Simulation summary

HSE06 run on Ra2Mg4Se3S3 (C2, no. 5) finished: volume per atom = 25.4 Å³/atom
r²SCAN run on LaAgCuAl3 (P-6m2), on the lattice of LaAgCuZn3 finished: computed bandgap = 0.00 eV
r²SCAN+SOC run on MgHg3S2Se2 (R3m) finished: DOS near EF (about ±0.2 eV) = 0.389 states/eV per atom
r²SCAN run on Li2AlIrO4 (P2/m, no. 10), -1% (100) biaxial strain finished: lowest optical phonon frequency at Γ (imaginary shown as negative) = 142.5 cm-1, ε∞ (isotropic average) = 4.127, directionally averaged long-wavelength refractive index = 2.031
HSE06 run on BaAg2Sn3 (P6/mmm, no. 191) finished: DOS near EF (about ±0.2 eV) = 0.301 states/eV per atom, VRH shear modulus G = 20.12 GPa, Hill-averaged Young's modulus = 53.35 GPa, stiffness matrix element C11 = 87.01 GPa, stiffness matrix element C12 = 31.57 GPa, stiffness matrix element C13 = 29.90 GPa
vdW-DF3-opt1 run on Pb3CdSn2Se6 (Amm2, no. 38) finished: DOS near EF (about ±0.4 eV) = 0.078 states/eV per atom
rVV10 run on PtCu2Sn2 (P-6m2, no. 187) finished: DOS near EF (about ±0.2 eV) = 0.342 states/eV per atom
r²SCAN run on SrAl2P2 (P63/mmc) finished: density = 2.968 g/cc, mean nearest-neighbour distance = 2.570 angstrom, a = 3.900 angstrom, unit cell dimension c = 17.29 angstrom, average distance from the P site to its 3 nearest neighbors = 2.449 angstrom
r²SCAN run on AgZn2InSe4 (I-42m, no. 121) (remark: without LO-TO splitting) finished: ω_max(Γ) = 221 cm-1
GGA-PBEsol run on BeZnGe2P2As2 (P1) finished: B0 = 79 GPa
r²SCAN run on HfTaAl2 (Cmmm, no. 65) finished: density = 9.817 g/cc, mean nearest-neighbour distance = 2.904 angstrom, a = 5.809 angstrom, b = 8.290 angstrom, unit cell dimension c = 2.904 angstrom, average distance from the Hf site to its 12 nearest neighbors = 2.913 angstrom
Stillinger-Weber (force field) run on Cd4ZnSeTe4 (I-4m2, no. 119), -2.25% (001) biaxial strain finished: volume per atom = 30.8 Å³/atom